DFT results

We ran r2SCAN+rVV10 on LiScSe2 (space group R-3m) and found that its minimum optical vibrational frequency is 132 1/cm, its highest zone-centre phonon wavenumber with the longitudinal-optical (LO) correction is 344 1/cm and its total width of the hyperbolic bands is 41 1/cm.

We ran r2SCAN+rVV10 on K2 O6 Se2 Zn1 (space group No. 166) and found that its minimum optical vibrational frequency is 60 1/cm, its highest zone-centre phonon wavenumber with the longitudinal-optical (LO) correction is 832 1/cm and its total width of the hyperbolic bands is 258 1/cm.

When Br6 Ra2 Sr1 (space group No. 71) is calculated with r2SCAN+rVV10, the minimum optical vibrational frequency is 42 1/cm and the phonon ω_max is 149 1/cm.

When B4 Mo1 Ti1 (space group No. 63) is calculated with r2SCAN, the minimum optical vibrational frequency is 143 1/cm, the highest zone-centre vibrational wavenumber excluding the longitudinal-optical (LO) shift is 880 1/cm and the root mean square phonon frequency ω_rms is 556 1/cm.

We ran r2SCAN+rVV10 on λ-tantalum(V) oxide and found that its minimum optical vibrational frequency is 60 1/cm and its highest zone-centre phonon wavenumber with the longitudinal-optical (LO) correction is 966 1/cm.

We ran r2SCAN+rVV10 on zirconium nitride bromide (ZrNBr) (space group No. 129) and found that its minimum optical vibrational frequency is -15 1/cm and its highest zone-centre phonon wavenumber with the longitudinal-optical (LO) correction is 707 1/cm.

When TaCO4 (space group Cmmm) is calculated with r2SCAN+rVV10, the minimum optical vibrational frequency is 53 1/cm, the highest zone-centre phonon wavenumber with the longitudinal-optical (LO) correction is 1802 1/cm, the total width of the hyperbolic bands is 753 1/cm and the lowest polar phonon frequency is 124 1/cm.

We ran r2SCAN+rVV10 on Al1 Na1 S1 Se1 (space group No. 33) and found that its minimum optical vibrational frequency is 55 1/cm, its highest zone-centre phonon wavenumber with the longitudinal-optical (LO) correction is 502 1/cm and its ν(Na) for oscillation in unison with its own images is 165 1/cm.

When thallium gallium selenide (TlGaSe2) (space group No. 140) is calculated with r2SCAN+rVV10, the minimum optical vibrational frequency is 19 1/cm, the highest zone-centre phonon wavenumber with the longitudinal-optical (LO) correction is 276 1/cm and the total width of the hyperbolic bands is 78 1/cm.

We ran r2SCAN+rVV10 on BeGe2F6 (space group C2) and found that its minimum optical vibrational frequency is 69 1/cm, its highest zone-centre phonon wavenumber with the longitudinal-optical (LO) correction is 891 1/cm and its total width of the hyperbolic bands is 377 1/cm.

We ran r2SCAN+D4 on zirconium(III) chloride (ZrCl3) (space group No. 12) and found that its minimum optical vibrational frequency is 76 1/cm, its highest zone-centre phonon wavenumber with the longitudinal-optical (LO) correction is 365 1/cm, its total width of the hyperbolic bands is 118 1/cm and its lowest polar phonon frequency is 88 1/cm.

When hexagonal boron nitride is calculated with r2SCAN+D4, the minimum optical vibrational frequency is 50 1/cm, the highest zone-centre phonon wavenumber with the longitudinal-optical (LO) correction is 1625 1/cm and the total width of the hyperbolic bands is 318 1/cm.

When Al2 Hg1 S4 (space group No. 82) is calculated with r2SCAN+rVV10, the minimum optical vibrational frequency is 64 1/cm, the highest zone-centre phonon wavenumber with the longitudinal-optical (LO) correction is 497 1/cm and the total width of the hyperbolic bands is 82 1/cm.

When Hg1 Li1 S3 Sb1 (space group No. 9) is calculated with r2SCAN+rVV10, the minimum optical vibrational frequency is 28 1/cm, the highest zone-centre phonon wavenumber with the longitudinal-optical (LO) correction is 370 1/cm and the total width of the hyperbolic bands is 192 1/cm.

We ran r2SCAN+rVV10 on Te3O8 (space group C2) and found that its minimum optical vibrational frequency is 127 1/cm, its highest zone-centre phonon wavenumber with the longitudinal-optical (LO) correction is 842 1/cm and its total width of the hyperbolic bands is 407 1/cm.

When ordered BaZr0.5Ti0.5S3 (space group No. 87) is calculated with r2SCAN+rVV10, the minimum optical vibrational frequency is -77 1/cm and the highest zone-centre phonon wavenumber with the longitudinal-optical (LO) correction is 433 1/cm.

When bismuth selenide bromide (BiSeBr) (space group No. 62) is calculated with r2SCAN+D4, the minimum optical vibrational frequency is 22 1/cm, the highest zone-centre phonon wavenumber with the longitudinal-optical (LO) correction is 196 1/cm, the total width of the hyperbolic bands is 131 1/cm and the lowest polar phonon frequency is 39 1/cm.

When Cs3Sc2Cl9 (space group R-3c) is calculated with r2SCAN+rVV10, the minimum optical vibrational frequency is 44 1/cm and the highest zone-centre phonon wavenumber with the longitudinal-optical (LO) correction is 384 1/cm.

When SrAg2Br4 (space group I422) is calculated with r2SCAN+rVV10, the minimum optical vibrational frequency is 40 1/cm and the phonon ω_max is 167 1/cm.

We ran PBEsol+U on LiCu5Be(BF4)F12 (space group P1) and found that its minimum optical vibrational frequency is 76 1/cm, its highest zone-centre phonon wavenumber with the longitudinal-optical (LO) correction is 1149 1/cm, its total width of the hyperbolic bands is 502 1/cm and its lowest polar phonon frequency is 84 1/cm.

When O4 Rh1 Ta1 (space group No. 113) is calculated with r2SCAN+rVV10, the minimum optical vibrational frequency is 120 1/cm and the highest zone-centre phonon wavenumber with the longitudinal-optical (LO) correction is 852 1/cm.

When Bi1 Li1 Se2 (space group No. 166) is calculated with r2SCAN+rVV10, the minimum optical vibrational frequency is 58 1/cm, the highest zone-centre phonon wavenumber with the longitudinal-optical (LO) correction is 300 1/cm and the ν(Li) for oscillation in unison with its own images is 203 1/cm.

When Ag1 K2 Se4 V1 (space group No. 70) is calculated with r2SCAN+rVV10, the minimum optical vibrational frequency is -7 1/cm and the highest zone-centre phonon wavenumber with the longitudinal-optical (LO) correction is 373 1/cm.

When AgAlI4 (space group I-4) is calculated with r2SCAN+rVV10, the minimum optical vibrational frequency is 32 1/cm, the highest zone-centre phonon wavenumber with the longitudinal-optical (LO) correction is 349 1/cm and the ν(Ag) for oscillation in unison with its own images is 80 1/cm.

We ran r2SCAN+rVV10 on KNaSe (space group Pnma) and found that its minimum optical vibrational frequency is 62 1/cm, its highest zone-centre phonon wavenumber with the longitudinal-optical (LO) correction is 218 1/cm and its ν(K) for oscillation in unison with its own images is 116 1/cm.

When Al2 Nd2 O9 Sr3 (space group No. 139) is calculated with r2SCAN+rVV10, the minimum optical vibrational frequency is 74 1/cm, the lowest polar phonon frequency is 79 1/cm and the spectral width with ε′ < 0 between 30 and 330 cm⁻¹ is 37 1/cm.

We ran r2SCAN+rVV10 on B2 O6 S1 (space group No. 5) and found that its minimum optical vibrational frequency is 135 1/cm, its highest zone-centre phonon wavenumber with the longitudinal-optical (LO) correction is 1485 1/cm, its total width of the hyperbolic bands is 919 1/cm and its lowest polar phonon frequency is 135 1/cm.

When K7 Rb5 Se6 (space group No. 38) is calculated with r2SCAN+rVV10, the minimum optical vibrational frequency is 18 1/cm, the highest zone-centre phonon wavenumber with the longitudinal-optical (LO) correction is 171 1/cm and the ν(K) for oscillation in unison with its own images is 95 1/cm.

We ran r2SCAN+rVV10 on PbICl (space group Pnma) and found that its minimum optical vibrational frequency is 14 1/cm and its highest zone-centre phonon wavenumber with the longitudinal-optical (LO) correction is 205 1/cm.

When LiClO2 (space group P42/ncm) is calculated with r2SCAN+rVV10, the minimum optical vibrational frequency is 67 1/cm, the highest zone-centre phonon wavenumber with the longitudinal-optical (LO) correction is 862 1/cm, the total width of the hyperbolic bands is 175 1/cm and the lowest polar phonon frequency is 165 1/cm.

We ran r2SCAN+rVV10 on Cs1 O6 U1 V1 (space group No. 14) and found that its minimum optical vibrational frequency is 45 1/cm and its highest zone-centre phonon wavenumber with the longitudinal-optical (LO) correction is 1027 1/cm.

When cubic antiperovskite Mg3AsN is calculated with r2SCAN+rVV10, the minimum optical vibrational frequency is 145 1/cm, the highest zone-centre phonon wavenumber with the longitudinal-optical (LO) correction is 636 1/cm and the total width of the hyperbolic bands is 0 1/cm.